First-principles data

Within PBEsol, CoPt3Al2 in P4mm is found to have a density of states within about 0.2 eV of the Fermi level of 0.699 states/eV per atom.
Within v2-sregTM, CrSn in P213 (remark: not the ground state) is found to have a density of states within about 0.2 eV of the Fermi level of 0.661 states/eV per atom, a spin polarisation near the Fermi level of -48.32 % and a largest spin moment on one atom of 2.021 μB.
Within r²SCAN, Br6 Nb1 Tl2 in C2/m, No. 12 is found to have a density of states within about 0.2 eV of the Fermi level of 1.089 states/eV per atom.
Within HSE06, Au1 Ti3 in P4/mmm, No. 123 (in the Zr3Au lattice) is found to have a density of states within about 0.2 eV of the Fermi level of 0.628 states/eV per atom and a mean Fermi velocity of 2.724 10⁵ m/s.
Within v2-sregTM, In3 Pd2 Pt1 Ti3 in P-62m, No. 189 (+3.6% [0001] uniaxial strain) is found to have a density of states within about 0.2 eV of the Fermi level of 0.526 states/eV per atom, a spin polarisation near the Fermi level of 23.96 % and a largest spin moment on one atom of 0.331 μB.
Within HSEsol, As4 Re1 Rh3 in Pm, No. 6 is found to have a density of states within about 0.2 eV of the Fermi level of 0.374 states/eV per atom.
Fe2 In1 Se2 in I4/mmm, No. 139 was studied in PBEsol, where its density of states within about 0.2 eV of the Fermi level equals 0.582 states/eV per atom, its spin polarisation near the Fermi level equals 9.13 %, its largest spin moment on one atom equals 2.552 μB, its magnetocrystalline anisotropy (positive for an easy axis) equals 0.125 meV/atom, its magnetocrystalline anisotropy per volume (positive for an easy axis) equals 1.054 MJ/m³ and its orbital moment of the most magnetic element equals 0.077 μB.
Within LDA, VCrIr6 in P4/mmm is found to have a density of states within about 0.2 eV of the Fermi level of 0.728 states/eV per atom, a spin polarisation near the Fermi level of 36.93 %, a largest spin moment on one atom of 1.255 μB, a magnetocrystalline anisotropy (positive for an easy axis) of -0.091 meV/atom, a magnetocrystalline anisotropy per volume (positive for an easy axis) of -1.094 MJ/m³ and an orbital moment of the most magnetic element of 0.019 μB.